First-principles data

Q: What does HSE06 give for a (010)-oriented surface of P4 Sr3 (Fdd2) (t_film = 4.3 Å)?
A: The calculated minimum direct energy gap is 2.001 eV.

Task: estimate the r2SCAN result for a Ge dopant on a Si site in 3R-CaSi2 (R-3m) (1-in-32 doping, with -1.2% equibiaxial strain parallel to (0001)).
Answer: substitution energy E_sub -0.11 eV

Q: What does PBE give for a (10-10) film of Al (about 7 Å thick, with Ag for the outermost Al)?
A: The electron work function is 4.27 eV.

Task: estimate the PBEsol result for a (100)-oriented surface of t-ZrO2 (t_film = 9.1 Å).
Answer: E_vac − E_CBM 2.22 eV
Measurements on ZrO2 (phase not stated) find an electron affinity of 2.5 eV.

Q: What does optB88-vdW give for a (001)-oriented surface of Na1 O4 Re1 (I4_1/a) (t_film = 8.7 Å)?
A: The IP is 8.38 eV.

Q: What does PBEsol give for Ga1 In1 O6 Zn3 (R3m)?
A: The lattice parameter along the a axis is 3.289 Å and the c-axis length is 41.37 Å.

Q: What does PET-OMat-S (machine-learned potential) give for Ni4CuAuIn6 (Immm)?
A: The Voigt–Reuss–Hill shear modulus is 37.18 GPa, the Young's modulus (Voigt–Reuss–Hill average) is 98.64 GPa, the highest phonon frequency at q = 0 for the cell used in the calculation is 220.4 cm-1 and the E_mix (ref. Ni2AuIn3 and Ni2CuIn3, both Cmmm) is 6.866 meV per atom.

Q: What does rVV10 give for a Bi dopant on a Se site (site 1 of 4) in ordered W0.5Mo0.5SeTe (P3m1) (1 in every 16 substituted) (remark: doubtful: the moment doesn't fit the electron count, so bands are partly filled on this k-mesh)?
A: The total spin moment per cell is 0.664 μB and the highest spin moment of any atom is 0.122 μB.

Task: estimate the PBE result for a (010)-oriented surface of Cu1 Li2 O2 (Immm) (t_film = 5.5 Å).
Answer: electron work function 3.42 eV

Q: What does r2SCAN give for the (001) surface of rutile CrO2 (P42/mnm) (7.2 Å film) (remark: doubtful: it includes the strain energy of another functional's geometry)?
A: The surface energy is 1.77 J m⁻².

Q: What does PBEsol give for a (010)-oriented surface of Al1 As6 Ga4 In1 (Cm) (t_film = 6.1 Å)?
A: The average nearest-neighbour interatomic distance is 2.458 Å, the z_max − z_min of the slab's atomic positions is 4.788 Å and the minimum atomic pair distance r_min is 2.433 Å.

Task: estimate the RPBE result for ordered Mg0.5Cd0.5Se0.75Te0.25 (P3m1).
Answer: calculated energy gap 1.18 eV